Computed values

rVV10 run on CoSBr (Pmmn, No. 59), isolated sheet, N = 2 layers finished: electron work function = 5.90 eV
MACE-MPA-0+D3(BJ) (machine-learned potential) run on stibioclaudetite (SbAsO3) (P21/c) finished: ΔH_mix relative to As₂O₃ (P21/c) and Sb₂O₃ (P21/c) = -28.19 meV/atom
LAK run on Sr₂HfRuO₆ (I4/m, No. 87), N incorporated on the O sublattice (N_O) (4-fold site), doped with 16.7% nitrogen finished: average DOS within approximately ±0.4 eV of the Fermi level = 0.066 states/eV per atom, spin polarization near the Fermi level = 16.44 %, M_tot per cell = 2.999 Bohr magnetons, highest spin moment of any atom = 1.827 Bohr magnetons
PBEsol run on Pb2Si4C5Ge (Cm) (remark: doubtful: the cells may differ in a second way, such as a distortion that only some of them made, so their differences needn't come from the stated change) finished: average DOS within approximately ±0.4 eV of the Fermi level = 0.219 states/eV per atom
PBEsol run on InSb (indium monoantimonide) (I4̄m2, No. 119), Pb incorporated on the In sublattice (Pb_In), 6.25% Pb-doped, under +1.5% (001) epitaxial strain finished: lattice constant a = 4.662 Å, cell parameter along the c axis = 6.499 Å, average bond length at the dopant site (4 nearest neighbors) = 2.962 Å, change in cell volume per atom = 0.901 %
PET-OMat-S (machine-learned potential) run on Si4GeC3 (P-43m), neutral C vacancy, 32-atom cell, from the pure elements finished: formation energy = -0.61 eV
PBEsol run on ilmenite (TiFeO₃), Co incorporated on the Fe sublattice (Co_Fe), on 1 of 8 sublattice sites finished: average DOS within approximately ±0.4 eV of the Fermi level = 0.369 states/eV per atom, spin polarization near the Fermi level = -99.41 %, M_tot per cell = 31 Bohr magnetons, highest spin moment of any atom = 3.337 Bohr magnetons
PBE+D3(BJ) run on NbW₃Se₈ (Pmm2, No. 25), neutral antisite Se on the W sublattice (Se_W) (site 1 of 3), supercell size: 24 atoms finished: average DOS within approximately ±0.4 eV of the Fermi level = 0.436 states/eV per atom
HSE06 run on GeSb₂Te₄ (GST-124) (R3m, No. 160) (remark: doubtful: the step to a band edge, which was taken from another method's bands, may not hold here) finished: theoretical direct band gap = 0.355 eV
HSE06@PBE run on zinc blende carborundum(110), H-terminated 20.1 Å slab finished: theoretical direct band gap = 2.530 eV [observed: bulk SiC (cubic, F-43m): smallest direct gap = 6.0 eV (300 K)]
PBEsol run on CdSe, (110) film, about 8 Å thick finished: electron work function = 5.01 eV
HSE06@PBE run on WSeTe (P3̄m1, No. 164), isolated sheet, 1-layer slab (remark: doubtful) finished: CBM depth below vacuum = 3.52 eV
r²SCAN run on EuSrO₂(110) (P4/mmm, No. 123), film 5.1 angstroms in thickness finished: highest spin moment of any atom = 6.535 Bohr magnetons
MACE-MPA-0 (machine-learned potential) run on Al₂BN₃(100) (Cmc2₁, No. 36), film 13.4 angstroms in thickness finished: γ_surf = 2.37 J/m^2
PBEsol run on TiPdSi₂ (Pmc2₁, No. 26) finished: heat of formation = -0.56 eV/atom
LDA run on Sr₂HfZrS₄O₂ (C2/m, No. 12) (remark: doubtful) finished: direction-averaged hole mass mh (harmonic mean) = 0.652 m0